Computed values

Compound	Symmetry	Theory	net magnetization [μ_B/atom]
Y$_{4}$TiF$_{16}$	P$\bar{1}$	r2SCAN+rVV10	0.00
Cr$_{2}$ZnGe	P6$_{3}$/mmc	DFT-r2SCAN	0.00